Calculated properties

When O interstitial defect in amorphous InGaZnO$_4$, cooling rate = 3 K/ps (at a site where it rests at charge 0 as a peroxide ion, with O bonded to Ga at 2.04 Å, Zn at 2.13 Å, In at 2.27 Å, and O bonded to In at 2.16 Å, In at 2.20 Å) is calculated with HSE06 (remark: a learned potential made the glass; not checked against measurements, and a related check on crystals missed; a single hole may be bound too weakly; one site in one model; includes a lasting rearrangement of the glass), the transition level below conduction band (0/-1) is 0.16 eV and the transition level above valence band (0/-1) is 2.33 eV.